Calculated properties

compound  system  functional  remark  result
HCO on the Co/Si-terminated CoSi(100) surface at an initial Si adatom coverage of 13.7 nm⁻²  1.17 nm² cell  rev-vdW-DF2  the surface itself rearranges  net Bader charge on the adsorbate -1.90 e; work function change on adsorption 0.01 eV; highest harmonic wavenumber of the adsorbate 2952 cm-1
MoO(OH) adsorbed on the Mo(111) surface  -  rev-vdW-DF2  -  net Bader charge on the adsorbate -1.04 e; work function change on adsorption (one adsorbate per 1.2 nm²) -0.10 eV; highest harmonic wavenumber of the adsorbate 3632 cm-1
HfCl4 adsorbed on GaAs(100)-(2×2), ending in As-S pairs  coverage 0.78 per nm², intact  r2SCAN+rVV10  -  net Bader charge on the adsorbate -0.08 e; vacuum level shift on adsorption 0.32 eV
CH3CHC(O)CHCHCHCH adsorbed on Ir(111)  -  rev-vdW-DF2  -  net Bader charge on the adsorbate -0.68 e; work function change on adsorption (one adsorbate per 1.03 nm²) -0.99 eV; highest harmonic wavenumber of the adsorbate 3006 cm-1
adsorbed InCl3 on Si(111):H with every surface Si site bearing one H  coverage 0.87 per nm², intact  r2SCAN+rVV10  -  net Bader charge on the adsorbate -0.10 e; vacuum level shift on adsorption 0.75 eV
RhCp adsorbed on Rh(211)  -  rev-vdW-DF2  -  net Bader charge on the adsorbate -0.05 e; work function change on adsorption (one adsorbate per 1.07 nm²) -0.79 eV; highest harmonic wavenumber of the adsorbate 3113 cm-1
MoOCl4 adsorbed on Si-terminated tetragonal MoSi2(112) precovered with 19.4 Mo per nm²  1.24 nm² cell  rev-vdW-DF2  the surface itself rearranges; the layer rearranges into a lower form than its reference; an adsorbed state may be short-lived; it may split as it lands  net Bader charge on the adsorbate -1.99 e; work function change on adsorption 1.02 eV; highest harmonic wavenumber of the adsorbate 537 cm-1
CF2/GaN(0001) with OH and H2O on the top-layer Ga atoms in a 3:1 ratio  coverage 0.95 per nm², intact  r2SCAN+rVV10  the slab has an unscreened polarization field; the surface is metastable, as it has a lower form; at best metastable, as a reacted form is lower in r2SCAN+rVV10  net Bader charge on the adsorbate -0.16 e; vacuum level shift on adsorption 0.54 eV
BCl3 adsorbed on the bare (100) facet of Cu  coverage 0.99 per nm², intact  r2SCAN+rVV10  -  net Bader charge on the adsorbate -0.64 e; work function change on adsorption 0.06 eV
HF on the bare (101) surface of anatase TiO2  coverage 0.86 per nm², intact  r2SCAN+rVV10  -  net Bader charge on the adsorbate -0.02 e; vacuum level shift on adsorption 0.05 eV
CH3O on the Al-terminated (001) surface of θ-phase CuAl2  -  rev-vdW-DF2  -  net Bader charge on the adsorbate -0.97 e; work function change on adsorption (one adsorbate per 1.46 nm²) -0.36 eV; highest harmonic wavenumber of the adsorbate 3024 cm-1
BCl3 adsorbed on the bare (111) facet of Pt  coverage 0.94 per nm², intact  r2SCAN+rVV10  -  net Bader charge on the adsorbate -0.05 e; work function change on adsorption -0.05 eV
N(CH3)2 adsorbed on NiAl(110) exposing both Al and Ni atoms  -  rev-vdW-DF2  -  net Bader charge on the adsorbate -0.86 e; work function change on adsorption (one adsorbate per 0.94 nm²) -0.64 eV; highest harmonic wavenumber of the adsorbate 2958 cm-1
Ti(C2H4)F3 on the γ-TiAl(110) surface terminated by Al  -  rev-vdW-DF2  -  net Bader charge on the adsorbate -2.62 e; work function change on adsorption (one adsorbate per 1.37 nm²) 0.08 eV; highest harmonic wavenumber of the adsorbate 2983 cm-1
adsorbed WCl5 on a bare monoclinic ZrO2 (-111) surface  coverage 0.75 per nm², intact  r2SCAN+rVV10  at best metastable, as a reacted form is lower in r2SCAN+rVV10  net Bader charge on the adsorbate -0.37 e; vacuum level shift on adsorption 0.85 eV; magnitude of the adsorbate's Hirshfeld spin moment 1.01 μB
CH2 adsorbed on Si-terminated Mo5Si3(110)  -  rev-vdW-DF2  -  net Bader charge on the adsorbate -1.23 e; work function change on adsorption (one adsorbate per 1.01 nm²) -0.31 eV; highest harmonic wavenumber of the adsorbate 3027 cm-1